{"formula": "Y6Pb3GeSi4", "sg": "P1", "xc": "r²SCAN", "theoretical density [g/cm³]": 6.636, "average distance from each atom to its closest neighbor [Å]": 2.706, "cell length a [Å]": 5.954, "unit cell dimension b [Å]": 7.681, "lattice constant c [Å]": 8.449, "average distance d_avg from Ge to the 9 nearest atoms [Å]": 3.095}
{"formula": "LaAlO3", "sg": "Imma", "xc": "r²SCAN", "theoretical density [g/cm³]": 6.530, "average distance from each atom to its closest neighbor [Å]": 2.020, "cell length a [Å]": 5.355, "unit cell dimension b [Å]": 7.565, "lattice constant c [Å]": 5.370, "average distance d_avg from Al to the 6 nearest atoms [Å]": 1.901, "expt.": "LaAlO3 (perovskite, R-3c): density 6.532 g/cm³ (from unit-cell volume)"}
{"formula": "MnFe₃Al₂B₄", "sg": "Cm, monoclinic", "xc": "GGA-PBEsol", "theoretical density [g/cm³]": 5.896, "average distance from each atom to its closest neighbor [Å]": 1.998, "cell length a [Å]": 5.792, "unit cell dimension b [Å]": 5.657, "lattice constant c [Å]": 5.682, "lattice angle β of the conventional cell [°]": 104.7}
{"formula": "Ni₂CuTe₂S₄", "sg": "Cm, monoclinic", "xc": "r2SCAN+D3(BJ)", "theoretical density [g/cm³]": 5.967, "average distance from each atom to its closest neighbor [Å]": 2.328, "cell length a [Å]": 11.37, "unit cell dimension b [Å]": 3.574, "lattice constant c [Å]": 7.764, "lattice angle β of the conventional cell [°]": 95.20}
{"formula": "Li₃AcAsP", "sg": "C2/m, monoclinic", "xc": "HSE06", "theoretical density [g/cm³]": 5.000, "average distance from each atom to its closest neighbor [Å]": 2.703, "cell length a [Å]": 16.16, "unit cell dimension b [Å]": 4.355, "lattice constant c [Å]": 7.548, "lattice angle β of the conventional cell [°]": 117.8}
{"formula": "Rb₂InGaAs₂O", "sg": "Cm, monoclinic", "xc": "r²SCAN", "theoretical density [g/cm³]": 4.722, "average distance from each atom to its closest neighbor [Å]": 2.455, "cell length a [Å]": 12.67, "unit cell dimension b [Å]": 4.182, "lattice constant c [Å]": 8.058, "lattice angle β of the conventional cell [°]": 120.8}
{"formula": "Ni3PtTiSi3", "sg": "Cmm2", "xc": "r²SCAN", "theoretical density [g/cm³]": 8.338, "average distance from each atom to its closest neighbor [Å]": 2.445, "cell length a [Å]": 5.337, "unit cell dimension b [Å]": 7.389, "lattice constant c [Å]": 5.084, "average distance d_avg from Ni to the 12 nearest atoms [Å]": 2.615}
{"formula": "Mn₄CoNi₃", "sg": "Fmm2, orthorhombic", "xc": "GGA-PBEsol", "remark": "not the ground state; doubtful", "theoretical density [g/cm³]": 9.267, "average distance from each atom to its closest neighbor [Å]": 2.378, "cell length a [Å]": 4.819, "unit cell dimension b [Å]": 7.843, "lattice constant c [Å]": 8.625, "average distance d_avg from Co to the 12 nearest atoms [Å]": 2.432}
{"formula": "LaSm3N4", "sg": "Pm-3m", "xc": "GGA-PBEsol", "theoretical density [g/cm³]": 8.329, "average distance from each atom to its closest neighbor [Å]": 2.525, "cell length a [Å]": 5.050, "average distance d_avg from Sm to the 6 nearest atoms [Å]": 2.525, "average distance d_avg from La to the 6 nearest atoms [Å]": 2.525}
{"formula": "Eu2Cu3AuGe4", "sg": "C222", "xc": "GGA-PBEsol", "theoretical density [g/cm³]": 9.156, "average distance from each atom to its closest neighbor [Å]": 2.577, "cell length a [Å]": 5.899, "unit cell dimension b [Å]": 10.24, "lattice constant c [Å]": 5.894, "average distance d_avg from Cu to the 4 nearest atoms [Å]": 2.448}
{"formula": "BeCd₄SeS₄", "sg": "P1, triclinic", "xc": "r²SCAN", "theoretical density [g/cm³]": 4.735, "average distance from each atom to its closest neighbor [Å]": 2.347, "cell length a [Å]": 5.751, "unit cell dimension b [Å]": 6.953, "lattice constant c [Å]": 6.996, "avg. NN distance (Se) [Å]": 2.284}
{"formula": "CaPb₂SnS₄", "sg": "P2/m, monoclinic", "xc": "r²SCAN", "theoretical density [g/cm³]": 5.737, "average distance from each atom to its closest neighbor [Å]": 2.907, "cell length a [Å]": 7.204, "unit cell dimension b [Å]": 4.146, "lattice constant c [Å]": 7.204, "lattice angle β of the conventional cell [°]": 109.3}
{"formula": "Ag₄Hg₂Ge₂TeS₃Se₄", "sg": "P1, triclinic", "xc": "GGA-PBEsol", "theoretical density [g/cm³]": 6.290, "average distance from each atom to its closest neighbor [Å]": 2.412, "cell length a [Å]": 7.176, "unit cell dimension b [Å]": 7.191, "lattice constant c [Å]": 8.225, "average distance d_avg from S to the 4 nearest atoms [Å]": 2.466}
{"formula": "VCr₃Mo₂Ge₂", "sg": "C2, monoclinic", "xc": "r²SCAN", "theoretical density [g/cm³]": 8.603, "average distance from each atom to its closest neighbor [Å]": 2.412, "average distance d_avg from Mo to the 14 nearest atoms [Å]": 2.745, "average distance d_avg from V to the 14 nearest atoms [Å]": 2.743}
{"formula": "Sn₄Hg₂SeS₂Te₃", "sg": "Pm, monoclinic", "xc": "HSE06", "theoretical density [g/cm³]": 6.399, "average distance from each atom to its closest neighbor [Å]": 2.726, "cell length a [Å]": 7.638, "unit cell dimension b [Å]": 4.390, "lattice constant c [Å]": 11.13, "lattice angle β of the conventional cell [°]": 102.8}
{"formula": "Ca₂CdCuO₄", "sg": "Cmmm, orthorhombic", "xc": "r²SCAN", "theoretical density [g/cm³]": 5.114, "average distance from each atom to its closest neighbor [Å]": 2.105, "average distance d_avg from Cu to the 4 nearest atoms [Å]": 1.955, "average distance d_avg from Cd to the 4 nearest atoms [Å]": 2.121}